First-principles data

At the DFT-PBEsol level, a substitutional rhenium atom (Re_{C}) in diamond (carbon) (net charge -1 e) (remark: from a small supercell, whose images affect the defect strongly) shows an onsite force constant Φii of the rhenium atom along any direction of 55.1 eV/Å².